Computed values

crystal, space group, theory, electronic contribution to the dielectric constant, lattice contribution to the static dielectric constant, refractive index (RI), birefringence Δn, reflectivity below the band gap, electronic polarizability volume [Å³ per formula unit]
Y2ScInS6, #146, r²SCAN, 6.56, 11.9, 2.56, 0.007, 0.192, 36.4